Calculated properties

1. clean TiN(100), full inhibitor layer of pyridine (bound by pyridine → C5H4N* + ½ H2), 1.78 nm² cell, 4.5 molecules per nm²: r2SCAN+rVV10 (remark: its electronic state is in doubt) mean carbon-titanium bond length to the surface 2.22 angstrom, mean nitrogen-titanium bond length to the surface 2.19 angstrom, mean Q_Bader of a molecule's largest adsorbed fragment -0.62 e, Δμ per cell vs. the uninhibited surface (positive for positive end outward) 0.25 e Å